When NbIn2 [P4/mmm] is calculated with r2SCAN meta-GGA, the ΔEf is -0.09 eV atom⁻¹.
We ran r2SCAN meta-GGA on LiLa3B2O8 [P-3m1] and found that its ΔEf is -3.26 eV atom⁻¹.
When C5H5CuN4 [Pca21] is calculated with r²SCAN+rVV10, the ΔEf is 0.01 eV atom⁻¹.
When ErNi4B [P6/mmm] is calculated with r2SCAN meta-GGA, the ΔEf is -0.50 eV atom⁻¹.
We ran r²SCAN+rVV10 on C4H7ClN2Na2O4S [Imma] and found that its ΔEf is -0.87 eV atom⁻¹.
When Ba3Zn2Sn4 [C2/m] is calculated with r2SCAN meta-GGA, the ΔEf is -0.66 eV atom⁻¹.
We ran r2SCAN meta-GGA on ScMg2Pt2 [Pmmn] and found that its ΔEf is -0.90 eV atom⁻¹.
When Cs6TeBr4 [Cmcm] is calculated with r²SCAN+rVV10, the ΔEf is -1.78 eV atom⁻¹.